trigonal PbSi5C6 (P3m1) by GFN1-xTB (tight binding) => computed VBM–CBM gap 1.63 eV
orthorhombic LuYZrTa (Pmm2), -2.25% biaxial strain in the (001) plane, other dimensions held by revTPSS => computed VBM–CBM gap 0.00 eV
SiCO4 (P21) by PBE0@PBE => computed VBM–CBM gap 9.39 eV
NbMo2ReS8, sheet by RPBE => computed VBM–CBM gap 1.20 eV
orthorhombic SnSi2O6 (C222) by rev-vdW-DF2 => computed VBM–CBM gap 3.23 eV
ZrPtS4 (P2/m), +2% uniaxial strain along [010] by DFT (LDA) => computed VBM–CBM gap 0.39 eV
cubic Lu4PN3 (Pm-3m) by DFT-PBE => computed VBM–CBM gap 0.00 eV
orthorhombic MgAl2ZrO6 (Imm2) by DFT (LDA) => computed VBM–CBM gap 3.50 eV
PbCdSe2 (R-3m) by DFT-HSE06 => computed VBM–CBM gap 0.86 eV
trigonal Ag2Pb3 (P-3m1), on the lattice of Ag2Sn3 by DFT-r2SCAN => computed VBM–CBM gap 0.00 eV
Na2TaBiO6 (Fm-3m), at 12 GPa by DFT-PBEsol (remark: doubtful) => computed VBM–CBM gap 1.73 eV
cubic RuGa (Pm-3m), on the lattice of RuSi by DFT-PBE => computed VBM–CBM gap 0.00 eV
monoclinic HgGaSeTe (C2) by HSE06@PBE => computed VBM–CBM gap 1.54 eV
orthorhombic Ti3Nb2N5 (Immm), +2% biaxial strain in the (001) plane by DFT-PBEsol => computed VBM–CBM gap 0.00 eV
rhombohedral HfSiC2 (R3m), +1.5% biaxial strain in the (0001) plane by HSE06@PBE => computed VBM–CBM gap 2.11 eV
monoclinic ZrMoSi4 (P2) by PBEsol+SOC => computed VBM–CBM gap 0.00 eV